DFT results

* 4H-carborundum, substitutional Ta on the Si site, 4H polytype, charge -1, spin 1, on the quasi-cubic site of Si, about C3v symmetry, nucleus: C with 3 Si at 1.83 to 1.84 Å and 1 Ta at 2.07 Å, 2.07 Å from the atom with the most spin, mean of 3 alike: DD-PBE0 on HSE06 geometries net unpaired spin inside the atomic Voronoi polyhedron 0.064 electrons